Calculated properties

Crystal & Symmetry & Functional & Result & observed \\
\hline
tetragonal KIr₂P₂ & I4/mmm & r2SCAN meta-GGA & density 7.96 g/cm³; energy above competing phases -86 meV/atom; cohesive energy 5.12 eV/atom; states at Fermi level 0.22 per eV per atom & - \\
monoclinic CaAc₂HfS₆ & P2₁/c & an independent-particle absorption spectrum (r2SCAN, shifted to HSE06's gap) & birefringence at 589 nm 0.057; refractive index at 589 nm 2.57; theoretical height of the onset of absorption above the band gap 0.16 eV & - \\
ZrRuSi & P-62m & r2SCAN meta-GGA & width of the hyperbolic range of photon energy 0.64 eV; chroma C* 1; lightness L* 78; redness a* 0.00; yellowness b* 1; least plasma energy over polarisations 2.13 eV & - \\
hexagonal CaNi₂Zn₃ & P6/mmm & DFT (PBEsol) & resistivity at 300 K of a square wire 8 nm wide 12.9 μΩ cm & - \\
CaPd2As2 & I4/mmm & phonons alone in r2SCAN, at 300 K & mean free path of electrons at 300 K in r2SCAN 5.6 nm & - \\
cubic NiZn₃ & Fm3̄m & r2SCAN, for the best-conducting or the mean polarisation & energy of the lowest plasmon for the best-conducting or the mean polarisation 13.01 eV & - \\
Li5BeGeSi & P-6m2 & r2SCAN meta-GGA & density 1.98 g/cm³; cohesive energy 2.75 eV/atom; states at Fermi level 0.185 per eV per atom & - \\
tetragonal YZn₁₂ & I4/mmm & r2SCAN+rVV10 & highest plasma frequency of any direction 7.16 eV; difference between the highest and the lowest plasma frequency 2.02 eV & - \\
tetragonal LiNi₂FeO₄ & P4/mmm & r2SCAN+U & density 5.73 g/cm³; energy above competing phases 60 meV/atom & - \\
monoclinic Hf₃GeO₈ & P2 & r2SCAN meta-GGA & volume 11 Å³/atom & - \\
tetragonal AlCrTe₂ & I4̄2d & r2SCAN+rVV10 & volume 30 Å³/atom & - \\
monoclinic PbScBr₄F & C2/m & r2SCAN+rVV10 & volume 27 Å³/atom & - \\
protoenstatite (MgSiO₃) & - & r2SCAN meta-GGA & density 3.10 g/cm³; energy above competing phases 6 meV/atom; cohesive energy 6.04 eV/atom & density 3.101 g/cm³ (protoenstatite, 298 K, X-ray diffraction) \\
tetragonal Li₂AuI₃ & P4̄2m & r2SCAN+rVV10 & energy of formation -0.9 eV/atom & - \\
AcBe2Si2 & I4/mmm & r2SCAN meta-GGA & energy of formation -0.3 eV/atom & - \\
hexagonal MoSeS & P6̄m2 & HSE06+D3 & energy of formation -0.8 eV/atom & - \\